Computed values

r2SCAN+SOC run on Mo₂Ta (P4/mmm) finished: N(E) within ~0.4 eV of EF = 0.519 states/eV per atom
PET-OMat-S (machine-learned potential) run on ordered MnAl₀.₇₅Ga₀.₂₅Ge (I4mm) finished: lowest q = 0 optical phonon frequency ν_opt (minus sign if imaginary) = 96.48 cm⁻¹